Calculated properties

formula & symmetry & case & method & calculated lowest direct bandgap [eV] \\
\hline
trigonal Cu2InAlO4 & P-3m1 & (10-10) surface plane, 13.3 Å thick film & r2SCAN & 1.058 \\